{"compound": "BeFe4Dy", "space_group": "P6/mmm", "method": "r2SCAN", "formation energy [eV per atom]": 0.0}
{"compound": "Ti2ScN2", "space_group": "R-3m", "method": "r2SCAN", "formation energy [eV per atom]": -1.7}
{"compound": "CaC2O2N2", "space_group": "R3c", "method": "r2SCAN+rVV10", "formation energy [eV per atom]": -1.4}
{"compound": "spherocobaltite (CoCO3)", "method": "r2SCAN", "formation energy [eV per atom]": -1.4, "experimental value": "formation enthalpy -716 kJ/mol (hexagonal)"}